Simulation summary

Within r²SCAN+rVV10, an unsupported (112̄0) nanosheet of 10 cation layers taken from the wurtzite polymorph of ZnO (P6_3mc) (NH substituted for O on both faces, 1 per face per 29 Å² cell) (remark: not checked against measurements; sensitive to the arrangement of H; the k-mesh can miss a band edge) is found to have an ionisation energy (mean of both faces) of 5.30 eV, an electron affinity (mean of both faces) of 3.94 eV and a calculated band gap (counting any surface states) of 1.37 eV.
a single Ru adatom on the Ru/Ta(110) surface alloy with 25% Ru in the top layer was studied in transition-state theory on PBEsol with r²SCAN+rVV10's prefactor (remark: not checked against measurements; the added element's arrangement is assumed; the prefactor is assumed, and may be tenfold off), where its rate per path of exchange with a surface atom (25 °C) equals 0.43 s⁻¹, its rate per path of exchange with a surface atom (100 °C) equals 150 s⁻¹, its rate per path of exchange with a surface atom (250 °C) equals 110000 s⁻¹ and its rate per path of exchange with a surface atom (400 °C) equals 4.5e+06 s⁻¹.
Within r2SCAN, wurtzite AlN with Ca on 6.25% of the cation sites and compensating vacancies on 2.08% of the N sites (cell and ions relaxed to zero stress, one Al₄₅Ca₃N₄₇ SQS cell, single ferroelectric domain) (remark: the same calculation in r2SCAN+rVV10 missed its lab check) is found to have a piezoelectric constant d33 of 9.0 pm/V, a piezoelectric constant d31 of -2.3 pm/V, a piezoelectric constant d15 of -3.0 pm/V and a piezoelectric constant d33,f of a clamped film (along c) of 7.61 pm/V.
An ordered monolayer of the phosphonic acid C8H19O3P (R-PO(OH)2 → RPO3H* + H*, R = octyl, H* on a surface anion) on clean TiO₂ anatase (101) (surface density 2.58 molecules per nm², 1 in each cell) was studied in rev-vdW-DF2 (remark: this kind of calculation missed its lab check), where its monolayer thickness (from the uncoated surface's top atom to the molecules', not counting H) equals 6.8 Å.
Within ωB97X-D3(BJ), gaseous Rh(acac)(cod) (acac: acetylacetonate, cod: 1,5-cyclooctadiene) is found to have a dipole moment of 0.47 D.
the reaction Al(C2H5)Br2* → Al(C2H5)Br* + Br* on Al-terminated Al3Ti(110) was studied in r²SCAN+rVV10//rev-vdW-DF2 (remark: this method puts whole depositions too far uphill), where its reaction energy (each species adsorbed separately) equals 0.13 eV.
single Cs atom on a pristine 2D GaS sheet, one monolayer thick and freestanding was studied in RPBE on r²SCAN+rVV10 geometries (remark: not checked against measurements), where its barrier to pass through the sheet from where it lands equals 5.79 eV.
Within PBE0-D3(BJ)/SMD//B3LYP-D4, the Si-N cleavage reaction in silicon nitride wet etching by aqueous NH₂O⁻ (model cluster Si(NH₂)₂F-NHSiH₃) (3 additional explicit water molecules, 1 M etchant, associative mechanism) (remark: this method missed its lab check) is found to have a Gibbs energy of the reactant complex relative to the separated reactants (25 °C) of 13.5 kJ/mol, a Gibbs energy of the first transition state relative to the separated reactants (Si-O forms, 25 °C) of 47.2 kJ/mol, a Gibbs energy of the first intermediate relative to the separated reactants (adduct, 25 °C) of -10.4 kJ/mol, a Gibbs energy of the second transition state relative to the separated reactants (H transfer, 25 °C) of 0.2 kJ/mol, a Gibbs energy of the second intermediate relative to the separated reactants (adduct, 25 °C) of -13.2 kJ/mol and a Gibbs energy of the third transition state relative to the separated reactants (Si-O forms, 25 °C) of 43.8 kJ/mol.
Mn at the Si position in 4H-silicon carbide (at a cubic (k) Si lattice site, total spin moment 3 μB in the 0 charge state and 4 μB in the -1 charge state) was studied in HSE06, where its transition level above valence band (0/-1) equals 1.51 eV and its transition level below conduction band (0/-1) equals 1.63 eV.
Pt_Se defect in a free-standing 2H-MoSe₂ monolayer was studied in r²SCAN+rVV10 (remark: a lower bound, as the guest's own compounds aren't counted; not checked against measurements), where its formation energy when neutral (Mo-rich, with Pt from fcc Pt) equals 1.99 eV and its formation energy when neutral (Se-rich, with Pt from fcc Pt) equals 3.01 eV.
Within r2SCAN, Al interstitial in a-Hf₄₁Si₁₁N₄₈ (geometry-optimized from the largest cavities, site average) (remark: a learned potential made the glass) is found to have a Bader charge of Al (at the easiest hop's saddle) of 1.73 e, a Bader volume of Al (at the easiest hop's saddle) of 9.2 Å³, a magnetic moment of Al (at the easiest hop's saddle) of 0.0 μB and a distance from Al to its nearest atom (at the easiest hop's saddle) of 1.85 Å.
Within r²SCAN+rVV10, monoclinic ZrO₂, space group P21/c, doped with barium (3.12% of cation sites) and containing 1.56% compensating oxygen vacancies (lattice-matched to the polar phase's (111) plane under +3% biaxial strain, own minimum-energy orientation, cation disorder from a single Zr₃₁BaO₆₃ SQS) (remark: not checked against measurements) is found to have an energy relative to the polar Pca21 film of -39.6 meV per formula unit.
Within ωB97M-V//r²SCAN+rVV10, HF adsorbed on Si(111), with one CH3 on each top Si atom (coverage 0.87 per nm², intact) (remark: not checked against measurements) is found to have an adsorption energy (negative if bound) of -0.12 eV.
Within PBEsol on HSE06 geometries, a C dangling bond (backed by three Si, a C adatom over a second-layer C) (charge 0; spin moment 1 μB; 0.4 Å into the amorphous SiO2 from the interface at the Si face (0001) of 4H-SiC; nearest its centre are C at 0.0 Å, Si at 2.0 Å and Si at 2.0 Å) in a stack of nitrided SiO₂ film on the polar 4H-SiC surfaces (remark: atoms' shifts narrowly missed their lab check; one small model of the interface) is found to have an initial-state C 1s binding-energy shift caused by the defect (one atom 0.0 Å from the defect's centre) of 0.26 eV, an initial-state Si 2p binding-energy shift caused by the defect (mean over 3 atoms 2.0 Å from the defect's centre) of 0.02 eV, an initial-state C 1s binding-energy shift caused by the defect (one atom 2.2 Å from the defect's centre) of 0.43 eV, an initial-state O 1s binding-energy shift caused by the defect (one atom 3.0 Å from the defect's centre) of -0.08 eV, an initial-state C 1s binding-energy shift caused by the defect (one atom 3.4 Å from the defect's centre) of 0.03 eV and an initial-state C 1s binding-energy shift caused by the defect (mean over 5 atoms 3.5 Å from the defect's centre) of 0.01 eV.
Within ωB97M-V/SMD//B3LYP-D4, the intermediate in the aqueous cleavage of the Si-N bond of Si(NHSiH3)2F-NHSiH3 (a cluster model of silicon nitride) by HCl (3 further explicit waters, etchant at 1 mol/L, its parts already together, associative path; at this point: adduct) is found to have a Si-N Wiberg bond order (bond to the leaving group) of 0.55, an intrinsic atomic orbital charge on the central Si of 1.70 e, an intrinsic atomic orbital charge on the leaving N of -0.95 e and a Si-Cl Wiberg bond order (new bond) of 0.47.
Within r2SCAN, AlN (aluminum nitride) (space group P6₃mc) (WZ, (112̄0)[0001] shear loading, other σij = 0) (remark: past the first instability in r2SCAN) is found to have a true shear stress (at 28% shear strain) of 28.7 GPa, a true shear stress (at 31.5% shear strain) of 28.1 GPa and a true shear stress (at 35% shear strain) of -12.4 GPa.